formula, symmetry, method, volumetric mass density [g/cm³], E_compound − E_competing phases [meV/atom], atomisation energy per atom [eV/atom]
monoclinic Zr2N2Po, C2/c, r²SCAN, 7.18, 32, 6.16